compound; symmetry; theory; result
TiTa3Nb; C2/m, monoclinic; r²SCAN; "volume magnetization μ0M 0.053 T; spin polarization at the Fermi level 5 %"
LaNiCu2; Cmcm, orthorhombic; r²SCAN; "ε1 at 633 nm 0.42; imaginary part of the dielectric constant at a wavelength of 633 nm 17"
SrPd3Si2; Imma, orthorhombic; r²SCAN; "Sr 4d partial density of states at the Fermi level per eV per Sr atom 0.61; Pd 4d partial density of states at the Fermi level per eV per Pd atom 0.24; Si 3p partial density of states at the Fermi level per eV per Si atom 0.42"
Fe4B3; Pnma; r²SCAN; average volume per atom 9 A^3/atom
Cs2BaCeO4; P2/m, monoclinic; HSE; theoretical energy band gap 3.6 eV
Zn2MnSe3; Cc, monoclinic; r²SCAN; "elastic stiffness constant C11 98.5 GPa; elastic stiffness constant C12 46.1 GPa; elastic stiffness constant C13 38.5 GPa; elastic stiffness constant C22 98.6 GPa; elastic stiffness constant C23 38.6 GPa; elastic stiffness constant C33 102 GPa"
SrMg4Zn; Pmma, orthorhombic; r²SCAN; "shortest Mg–Zn bond length 2.69 Å; shortest Sr–Zn bond length 3.21 Å"
In3PuCl6; P21/c, monoclinic; r²SCAN+U; "mean net atomic charge of In from Bader analysis 0.81 e; mean net atomic charge of Pu from Bader analysis 2.05 e; mean net atomic charge of Cl from Bader analysis -0.75 e"
Ti2RhAu; P4/mmm, tetragonal; r²SCAN; ρλ product along the least favorable axis 11.2 ×10⁻¹⁶ Ω m²
CsTl2U3S8; Cm, monoclinic; r²SCAN+rVV10 shifted to the HSE06 gap; "static index of refraction (electronic only) 2.55; high-frequency dielectric constant 6.51; n(589 nm) 2.10; double refraction at long wavelengths 0.600; birefringence at 589 nm 1.325; optical absorption edge at 1 μm⁻¹ (direct transitions only) 1.56 eV"
LiSnS2; R-3m, rhombohedral; r²SCAN; "elastic stiffness constant C11 103 GPa; elastic stiffness constant C12 36.8 GPa; elastic stiffness constant C13 25.3 GPa; elastic stiffness constant C33 81.9 GPa; elastic stiffness constant C44 29.8 GPa; elastic stiffness constant C14 0.6 GPa"
Sr2Mg3Ga; R-3m; r²SCAN; average volume per atom 29 A^3/atom